First-principles data

Task: estimate the ωB97M-V//ωB97X-D3(BJ) result for the gas-phase ion-pair formation e⁻ + Nb(NtBu)F → Nb(NtBu)⁺ + F⁻ + e⁻ (remark: not checked against measurements).
Answer: Eth (thermochemical, 0 K) 8.98 eV

Task: estimate the ωB97M-V//ωB97X-D3(BJ) result for the gas-phase dissociative ionization e⁻ + GeF3Br → GeF3⁺ + Br + 2 e⁻ (remark: not checked against measurements).
Answer: Eth (thermochemical, 0 K) 13.41 eV

Q: What does CCSD(T)//ωB97X-D3(BJ) give for the gas-phase dissociative electron attachment e⁻ + B(SMe)3 → B(SMe)2⁻ + SMe (remark: not checked against measurements)?
A: The Eth (thermochemical, 0 K) is 3.20 eV.

Task: estimate the B2GP-PLYP-D3(BJ)//ωB97X-D3(BJ) result for the gas-phase dissociative electron attachment e⁻ + TaCl5(PMe3) → TaCl5⁻ + PMe3 (remark: not checked against measurements).
Answer: Eth (thermochemical, 0 K) -0.87 eV

Q: What does PBE0-D3(BJ)//ωB97X-D3(BJ) give for the gas-phase DI channel e⁻ + TaOI → 2e⁻ + TaI⁺ + O (remark: not checked against measurements; a ground state's spin is unsure)?
A: The Eth (thermochemical, 0 K) is 15.09 eV.

Q: What does ωB97M-V//ωB97X-D3(BJ) give for the electron-attachment-induced dissociation of C2H4 gas into the CH2⁻ anion and neutral CH2 (parent molecule: ethylene) (remark: not checked against measurements)?
A: The Eth (thermochemical, 0 K) is 6.80 eV.

Q: What does CCSD(T)//ωB97X-D3(BJ) give for dissociative electron ionisation of isolated SnH(CF3) (products: SnH, CF3⁺, 2 e⁻) (remark: not checked against measurements)?
A: The Eth (thermochemical, 0 K) is 11.41 eV.

Q: What does r2SCAN-D4//ωB97X-D3(BJ) give for the fragmentation of gaseous Pt(OH)2 into Pt(OH) and OH⁻ upon electron capture (remark: not checked against measurements; a ground state's spin is unsure)?
A: The Eth (thermochemical, 0 K) is 2.07 eV.